When Na3As-type lithium phosphide (-0.5% biaxial strain in the (11-20) plane) is calculated with MACE-MPA-0+D3(BJ) (machine-learned potential), the energy relative to the unstrained cell is 0.240 meV/atom and the mean in-plane stress, positive in tension is -0.588 GPa.